Computed values

formula; symmetry; method; result
triclinic Mn2VO4; P1, triclinic; HSE; calculated least direct gap 1.22 eV
rhombohedral Cs3Ce3PuSe8; R-3m, rhombohedral; r2SCAN+rVV10; "site moments (Ce) 0.77 μB; site moments (Pu) 4.73 μB"
BaZnO2; R-3m; r2SCAN shifted to the HSE06 gap; "refractive index at long wavelengths 1.76; electronic permittivity 3.09; refractive index at 589 nm 1.80; birefringence at long wavelengths 0.141; birefringence at 589 nm 0.156; Abbe number 27"
orthorhombic Li3MnO4; Pmn21, orthorhombic; r2SCAN+U; mean spins with what they induce (Mn) 2 μB
orthorhombic Ru5PtGa6; Immm, orthorhombic; r²SCAN; "interband ε2 (0.5 eV) 58; interband ε2 (0.75 eV) 20; interband ε2 (1 eV) 11; interband ε2 (1.25 eV) 7.6; interband ε2 (1.5 eV) 6.3; interband ε2 (2 eV) 9.0"
monoclinic CuHgMn2O6; C2/m, monoclinic; HSE; "sizes of the largest moments within atomic spheres (Mn) 2.61 μB; sizes of the largest moments within atomic spheres (Cu) 0.71 μB; sizes of the largest moments within atomic spheres (O) 0.12 μB"
tetragonal SrNiC; P4/nmm, tetragonal; r2SCAN+rVV10; "shear modulus 28.4 GPa; Young's modulus 73.9 GPa; Poisson ratio 0.30; density 4.97 g/cm³; hydrostatic bulk modulus 59.8 GPa; universal anisotropy index 5.4"
Co3CrN4; I-42m; r²SCAN; "electrons per atom (filled shells, Co 3d) 7.4; band centre from the Fermi level (filled shells, Co 3d) -2.73 eV; electrons per atom (filled shells, Cr 3d) 4.4; band centre from the Fermi level (filled shells, Cr 3d) -3.31 eV; electrons per atom (filled shells, N 2p) 4.2; band centre from the Fermi level (filled shells, N 2p) -5.22 eV"